Computed values

Q: What does HSE06 ΔSCF on r2SCAN+rVV10 geometries give for an N atom (in C4H12N2Si; bonded to 2 C and Si; accepting an H bond from N; one of 2 alike) of the adsorbed product of the step N-SiH(NMe2)2* + H → N-Si(NMe2)2* + H2 (earlier: SiH(NMe2)3 binds at N-H and loses NMe2 as HNMe2) on Si₃N₄(0001) (β phase, NH₂: 6.0 nm⁻², NH: 6.0 nm⁻²) (coverage 0.67 per nm²) (remark: not checked against measurements; the product may have lower forms)?
A: The ΔBE(N 1s) vs. N bonded to 2 C and Si in SiH(NMe2)3(g) is -1.08 eV.

Task: estimate the HSE06 ΔSCF on r2SCAN+rVV10 geometries result for an N atom (bonded to 2 C and Hf) of intact adsorbed HfCp(NMe2)3 on am-HfO₂ with a surface OH concentration of 6.7 per nm² (coverage 0.84 per nm²) (remark: not checked against measurements; one small patch, and a learned potential made the glass; at best metastable, as a reacted form is lower; a bond of the surface opens).
Answer: N 1s binding-energy shift relative to gas-phase HfCp(NMe2)3 (N bonded to 2 C and Hf), averaged over 3 atoms of this kind -0.62 eV

Q: What does PBEsol ΔSCF on r2SCAN+rVV10 geometries give for an N atom (in C12H29HfN3; bonded to 2 C and Hf; N-C 1.46 Å, N-Hf 2.02 Å; one of 2 alike) of the adsorbed product of the step O-Hf(NEt2)3* + H → O-Hf(NEt2)2(NEtCHMe)* + H2 (earlier: Hf(NEt2)4 binds at O-H and loses NEt2 as HNEt2) on α-cristobalite SiO₂ (101) with silanol number αOH = 4.9 nm⁻² (single silanols) (coverage 0.61 per nm²) (remark: not checked against measurements; the product may have lower forms)?
A: The core-level N 1s binding-energy shift relative to N bonded to 2 C and Hf in gaseous Hf(NEt2)4 is 0.10 eV.

Task: estimate the CCSD(T) with a fixed core hole on r2SCAN+rVV10 geometries result for an N atom (bonded to 3 C) of gaseous trimethylamine (NMe3) (isolated molecule).
Answer: ΔBE(N 1s) vs. gas-phase NH₃ (reference N bonded to 3 H) -0.80 eV

Task: estimate the HSE06 ΔSCF on r2SCAN+rVV10 geometries result for an N atom (bonded to 2 C and Si, and to Zn of the surface) of intact adsorbed SiMe3(NMe2) on hydroxylated wurtzite ZnO(0001) (5.6 bridging OH/nm²) (coverage 0.92 per nm²) (remark: not checked against measurements; the slab has an unscreened polarization field; a bond of the surface opens).
Answer: N 1s BE shift referenced to N attached to 2 C and one Si in TMSDMA vapor -0.67 eV

Task: estimate the r2SCAN ΔSCF on r2SCAN+rVV10 geometries result for an N atom (in C4H12N2Zr; bonded to 2 C and Zr; one of 2 alike) of the adsorbed product of the step O-H* + O-Zr(NMe2)3* → (O)2Zr(NMe2)2* + HNMe2 (earlier: Zr(NMe2)4 binds at O-H and loses NMe2 as HNMe2) on hydroxylated hexagonal La₂O₃(0001) surface at a coverage of 10.0 OH nm⁻² (coverage 0.83 per nm²) (remark: not checked against measurements; one of several forms of this termination; the surface is metastable, as it has a lower form; the product may have lower forms; a little less sure, as it converged slowly).
Answer: binding-energy shift of the N 1s photoelectron peak relative to the N site bonded to 2 C and Zr in the gas-phase TDMAZ precursor -1.94 eV and ΔBE_FS(N 1s) vs. N bonded to 2 C and Zr in gas-phase Zr(N(CH3)2)4 -0.67 eV

Task: estimate the HSE06 ΔSCF result for an N atom (bonded to 3 Si at 1.65 to 1.71 Å; 4.6 Å from the defect's centre; 3.7 Å into the amorphous Si3N4 from the interface at the N face (000-1) of Al0.25Ga0.75N) at an N vacancy (charge -1; 0.8 Å into the Al0.25Ga0.75N from the interface at the N face (000-1) of Al0.25Ga0.75N) in a stack of Si₃N₄ on polar Al₀.₂₅Ga₀.₇₅N surfaces (remark: atoms' shifts narrowly missed their lab check; one small model of the interface).
Answer: ΔEB(N 1s) relative to the same atom in the defect-free system -0.36 eV

Q: What does PBEsol ΔSCF on r2SCAN+rVV10 geometries give for an N atom (in C12H29N3Ta; bonded to 2 C and Ta; one of 2 alike) of reacted Ta(NtBu)(NEt2)3 (split into C12H29N3Ta (on O and Zr) and C4H10N (on Zr)) on clean m-ZrO₂(-111) (coverage 0.56 per nm²) (remark: not checked against measurements; other products may be lower)?
A: The N 1s binding energy shift with respect to N bonded to 2 C and Ta in gas-phase TBTDET is 0.61 eV.

Task: estimate the PBEsol ΔSCF on r2SCAN+rVV10 geometries result for an N atom (in N2, which has no bond to the surface; bonded to N; one of 2 alike) of reacted N2O (split into N2 (with no bond to the surface) and O (on Si)) on Si₀.₅Ge₀.₅(100)-(2×1):Cl with one Cl per dimer atom (coverage 0.82 per nm²) (remark: not checked against measurements; one random arrangement of the alloy; other products may be lower; less sure, as electrons probably drifted into a level that the hole pulls down; a charge-transfer final state, so the main line may lie higher).
Answer: N 1s core-level shift (CLS) from N bonded to N in the free N₂O molecule -1.67 eV

Q: What does r2SCAN ΔSCF on r2SCAN+rVV10 geometries give for an N atom (bonded to 2 C and Al; one of 2 alike) of intact adsorbed Al(NMe2)3 on OH/H-terminated Si(100)-(2×1) (one of each per dimer, all OH on the same side of the dimer row) (coverage 0.85 per nm²) (remark: not checked against measurements; the surface is metastable, as it has a lower form; at best metastable, as a reacted form is lower)?
A: The N 1s BE shift referenced to N with 2 C and one Al as bonded neighbours in Al(NMe2)3 vapour is -1.75 eV, the initial-state part of the N 1s shift (relative to N bonded to 2 C and Al in gaseous Al(NMe2)3) is -0.62 eV and the final-state (screening) part of the N 1s shift (relative to N bonded to 2 C and Al in gaseous Al(NMe2)3) is -1.13 eV.

Q: What does PBEsol ΔSCF on r2SCAN+rVV10 geometries give for an N atom (in C4H12N2Sb; bonded to 2 C and Sb; accepting an H bond from O; one of 2 alike) of the adsorbed product of the step O-H* + Sb(NMe2)3 → O-Sb(NMe2)2* + HNMe2 on hydroxylated α-Al2O3(0001), with 15.3 bridging OH per nm² (coverage 0.73 per nm²) (remark: not checked against measurements; the product may have lower forms; less sure, as electrons probably drifted into a level that the hole pulls down)?
A: The core-level N 1s binding-energy shift (relative to N bonded to 2 C and Sb in gaseous Sb(NMe2)3) is -0.75 eV.

Task: estimate the r2SCAN ΔSCF on r2SCAN+rVV10 geometries result for an N atom (bonded to 2 C and Zr, and to W of the surface; one of 3 alike) of intact adsorbed Zr(NMe2)4 on bare W(110) slab (coverage 0.88 per nm²) (remark: not checked against measurements; at best metastable, as a reacted form is lower).
Answer: N 1s XPS chemical shift vs. N bonded to 2 C and Zr in gas-phase Zr[N(CH3)2]4 (adsorbate-free surface work function added) 0.71 eV, initial-state part of the N 1s shift (relative to N bonded to 2 C and Zr in gaseous Zr(NMe2)4, after adding the adsorbate-free surface's work function) 2.81 eV and final-state (screening) part of the N 1s shift (relative to N bonded to 2 C and Zr in gaseous Zr(NMe2)4, after adding the adsorbate-free surface's work function) -2.10 eV